First-principles data

2H-WSe₂, complex formed by O incorporated on the Se sublattice and O incorporated on the Se sublattice, 2H polytype, at the measured lattice, charge 0 by r2SCAN meta-GGA (remark: such values missed their lab check, which had only other elements) → initial-state W 4f binding-energy shift from the perfect crystal (mean over 3 atoms 1.7 Å from the defect's centre) 0.53 eV, initial-state Se 3d binding-energy shift from the perfect crystal (mean over 11 atoms 3.6 Å from the defect's centre) 0.03 eV, initial-state W 4f binding-energy shift from the perfect crystal (mean over 3 atoms 3.8 Å from the defect's centre) 0.05 eV, initial-state W 4f binding-energy shift from the perfect crystal (one atom 5.0 Å from the defect's centre) 0.04 eV